DFT results

According to r2SCAN, the (001) surface of Ti3WGe4Sb4 (space group P4/nmm) has a specific surface energy of 0.74 J/m2.
At the r2SCAN+rVV10 level, Sb₄Si₃O₁₂(321) (space group I-43d, no. 220) (remark: may be polar) shows a specific surface energy of 1.15 J/m2.
At the PBEsol level, TiTaCo(213) (space group I4mm, no. 107) shows a specific surface energy of 2.72 J/m2.
At the r2SCAN level, Mo₃N₂(20-25) (space group P6₃/mmc, no. 194) shows a specific surface energy of 2.85 J/m2.